{"formula": "MgRhB", "sg": "P6₂22, no. 180", "xc": "r2SCAN", "mean Bader charge (Mg) [e]": 1.60, "mean Bader charge (Rh) [e]": -1.19, "mean Bader charge (B) [e]": -0.42}
{"formula": "Pb₃MgBr₈", "sg": "R3̄m, no. 166", "xc": "r²SCAN+rVV10", "mean Bader charge (Pb) [e]": 1.18, "mean Bader charge (Mg) [e]": 1.72, "mean Bader charge (Br) [e]": -0.66}
{"formula": "layered LiFeO₂", "xc": "r²SCAN+U", "mean Bader charge (Li) [e]": 0.90, "mean Bader charge (Fe) [e]": 1.87, "mean Bader charge (O) [e]": -1.39}
{"formula": "NaAgZn₂Br₆", "sg": "C2/c, no. 15", "xc": "r²SCAN+rVV10", "mean Bader charge (Na) [e]": 0.88, "mean Bader charge (Ag) [e]": 0.54, "mean Bader charge (Zn) [e]": 1.04, "mean Bader charge (Br) [e]": -0.58}
{"formula": "Mg₇(HPO₄)₄(PO₄)₂", "sg": "P1̄, no. 2", "xc": "r2SCAN", "mean Bader charge (Mg) [e]": 1.78, "mean Bader charge (H) [e]": 0.66, "mean Bader charge (P) [e]": 3.89, "mean Bader charge (O) [e]": -1.60}
{"formula": "HfZrPd₆", "sg": "P6₃/mmc, no. 194", "xc": "r2SCAN", "mean Bader charge (Hf) [e]": 1.84, "mean Bader charge (Zr) [e]": 1.84, "mean Bader charge (Pd) [e]": -0.61}
{"formula": "SrIn3", "sg": "Cmcm", "xc": "r2SCAN", "mean Bader charge (Sr) [e]": 1.33, "mean Bader charge (In) [e]": -0.44}
{"formula": "TaRhPt₂", "sg": "I4/mmm, no. 139", "xc": "r2SCAN", "mean Bader charge (Ta) [e]": 1.76, "mean Bader charge (Rh) [e]": -0.34, "mean Bader charge (Pt) [e]": -0.71}
{"formula": "Na3Y3ThTe8", "sg": "R-3m", "xc": "r²SCAN+rVV10", "mean Bader charge (Na) [e]": 0.86, "mean Bader charge (Y) [e]": 1.87, "mean Bader charge (Th) [e]": 2.06, "mean Bader charge (Te) [e]": -1.28}
{"formula": "RbBaPaS₄", "sg": "I4mm, no. 107", "xc": "r²SCAN+rVV10", "mean Bader charge (Rb) [e]": 0.83, "mean Bader charge (Ba) [e]": 1.56, "mean Bader charge (Pa) [e]": 2.32, "mean Bader charge (S) [e]": -1.18}
{"formula": "In2AlN3", "sg": "Cmc21", "xc": "r2SCAN", "mean Bader charge (In) [e]": 1.55, "mean Bader charge (Al) [e]": 2.48, "mean Bader charge (N) [e]": -1.86}
{"formula": "LaCoRuGe₂", "sg": "I4̄m2, no. 119", "xc": "r2SCAN", "mean Bader charge (La) [e]": 1.56, "mean Bader charge (Co) [e]": -0.20, "mean Bader charge (Ru) [e]": -0.64, "mean Bader charge (Ge) [e]": -0.36}